DFT results

[rev-vdW-DF2] CHCC(ads) on Al-terminated CuAl2(001), θ phase (remark: the surface itself rearranges): shortest C-Al distance (adsorbate C, surface Al) = 2.02 angstrom, largest C-C bond length inside the adsorbate = 1.37 angstrom, length of the C–H bond in the adsorbed state = 1.10 angstrom